Computed values

CaZnSn [F-43m] / DFT (r2SCAN) / E_f: -0.5 eV atom⁻¹
Na2C3O7 [C2] / hybrid DFT (HSE06) / calculated minimum direct band gap: 6.87 eV / volumetric mass density: 2.17 g/cm^3 / ΔE vs. competing phases: 49 meV atom⁻¹
YFe4P12 [Im-3] / DFT (r2SCAN) / volumetric mass density: 4.87 g/cm^3 / ΔE vs. competing phases: 31 meV atom⁻¹ / cohesive energy: 4.27 eV atom⁻¹ / electronic density of states at the Fermi level N(E_F): 0.37 per eV per atom
Hf3As2Te2 [R-3m] / r²SCAN+rVV10 / E_f: -1.1 eV atom⁻¹
Na2PdTe2 [C2/m] / r²SCAN+rVV10 / net magnetization: 0.0 μB/atom
CsTa(PO4)2 [R-3] / DFT (r2SCAN) / volume: 17 Å³/atom
VOI2 [Imm2] / r²SCAN+U+rVV10 / volumetric mass density: 5.22 g/cm^3
Sc3Zr2P4 [R-3m] / DFT (r2SCAN) / volume: 20 Å³/atom
V2BO4 [Fd-3m] / DFT-PBE / volume: 8 Å³/atom
Pd3Sb [Fm-3m] / PBEsol, harmonic / minimum PBEsol ω_opt at Γ (< 0 if imaginary): 131 1/cm / highest zone-centre vibrational frequency in PBEsol neglecting LO–TO splitting: 186 1/cm / lowest phonon frequency at cell-doubling q-points (PBEsol, negative if imaginary): -49 1/cm / PBEsol frequency of the most unstable phonon mode (negative, or 0 if no mode is unstable): -49 1/cm / ω_max (PBEsol phonons): 197 1/cm
MgFe2PdO6 [R3] / r²SCAN+U / volumetric mass density: 5.45 g/cm^3 / ΔE vs. competing phases: 30 meV atom⁻¹
RaAs2O6 [Fd-3m] / DFT (r2SCAN) / volumetric mass density: 7.19 g/cm^3 / cohesive energy: 4.51 eV atom⁻¹
LiPbBr3 [Cmcm] / hybrid DFT (HSE06) / calculated bandgap: 4.1 eV
RbAg2NbS4 [C2/m] / DFT (r2SCAN) / E_f: -0.8 eV atom⁻¹
CeHf2O6 [I4/mmm] / r²SCAN+U / volume: 12 Å³/atom
Ti7Ni16Si6 [Fm-3m], compare: mixture / DFT-PBE / volume per atom (PBE): 12.30 Å³/atom / formation energy (DFT-PBE): -0.646 eV atom⁻¹